Simulation summary

Within r2SCAN+rVV10, Ba3 O4 Pt1 [I4/mmm] is found to have a net magnetic moment of 0.00 μB/atom. Fe1 Ir2 [Immm] was studied in DFT-r2SCAN, where its formation energy equals -0.05 eV/atom. Within r2SCAN+rVV10, BiOSe [I4/mmm] is found to have a formation energy of -0.88 eV/atom. Within the study of adsorption in HSE06 (starting from r2SCAN's structures), a (210)-oriented surface of Bi1 Rh1 Sm1 [Pnma] is found to have an adsorption energy of H by HSE06 of -0.70 eV, an adsorption energy of CO by HSE06 of -1.96 eV and an adsorption energy of H less that of CO by HSE06 of 1.26 eV. Within DFT-r2SCAN, the (311) surface of Nb4Fe2N [Fd-3m] is found to have a surface energy of 2.73 J/m2. Within DFT-r2SCAN, Co1 Ge2 Sc2 [C2/m] is found to have a density of 5.75 g/cm³, an energy above competing phases of 12 meV/atom, a cohesive energy of 4.87 eV/atom and a states at Fermi level of 0.57 per eV per atom. Within DFT-r2SCAN, Ag1 O32 Sn8 W7 [P1] (remark: the magnetic order is undecided) is found to have a largest atomic moment of 0.12 μB and a magnetisation of 0.02 T. Ba11 In6 O3 [I4/mcm] was studied in r2SCAN+rVV10, where its elongation of the equilibrium shape equals 1, its flatness of the equilibrium shape equals 1.069, its share of the equilibrium shape on its main form of face equals 22 %, its mean surface energy of the equilibrium shape equals 0.67 J/m², its formation energy of a 5 nm particle equals -1.074 eV per atom and its sphericity of the equilibrium shape equals 0.97. Within r2SCAN+rVV10, the (10-14) surface of In2S [R-3m] is found to have a surface energy of 0.39 J/m2. Within DFT-r2SCAN, Al2 Co1 Hf6 [P$\bar{6}$2m] is found to have a net magnetic moment of 0.00 μB/atom. The (-111) surface of Ni7PdSi8 [P-1] was studied in DFT-r2SCAN (remark: on (−111), with the saddle 0.04 eV below the gas), where its barrier to splitting gaseous H2O in r2SCAN equals 0.00 eV. In the lab, TiS (P63/mmc) shows a density of 4.46 g/cm³. Within DFT-r2SCAN, NiAs-type TiS (no spin) is found to have a density of 4.48 g/cm³, a cohesive energy of 5.40 eV/atom and a states at Fermi level of 0.706 per eV per atom. A (001)-oriented surface of Ag4 Cu3 [I4/mmm] was studied in DFT-r2SCAN, where its surface energy equals 1.00 J/m2. Cs1 Na1 Te1 [P4/nmm] was studied in r2SCAN+rVV10, where its bulk modulus equals 18 GPa. TaNbW [Fmm2] was studied in DFT-PBEsol, where its volume equals 16.8 Å³/atom. Ba1 O3 Zn2 [I4/mmm] was studied in r2SCAN+rVV10, where its density equals 6.56 g/cm³, its energy above competing phases equals 35 meV/atom and its cohesive energy equals 4.39 eV/atom. A (100)-oriented surface of As1 Os1 Se1 [P2$_1$/c] was studied in DFT-r2SCAN, where its ionization energy equals 5.20 eV. Within DFT-HSE06, Cu4 O32 Rh3 S8 Y1 [C2/m] is found to have a calculated band gap with spin-orbit coupling of 1.80 eV, a density of 3.52 g/cm³ and an energy above competing phases of 54 meV/atom. Within DFT-r2SCAN, the (100) surface of Ba2InNbO6 [Fm-3m] is found to have an adsorption energy of NH3 on a metal or metalloid ion of -0.93 eV. A (100)-oriented surface of C4 Nb5 Ti1 [C2/m] was studied in DFT-r2SCAN (remark: on (100), nearest to Nb), where its barrier to splitting gaseous H2 in r2SCAN equals 0.124 eV. The (011) surface of CaPdCu [Imma] was studied in DFT-r2SCAN, where its surface energy equals 1.08 J/m2. Al3 Mn1 Ta2 [R$\bar{3}$m] was studied in DFT-r2SCAN, where its net magnetic moment equals 0.00 μB/atom. Ti4SnSe8 [P-3m1] was studied in r2SCAN+rVV10, where its bulk modulus equals 40 GPa. La5 P1 Te4 [I4/mmm] was studied in DFT-r2SCAN, where its shear modulus equals 29 GPa and its Young's modulus equals 75 GPa.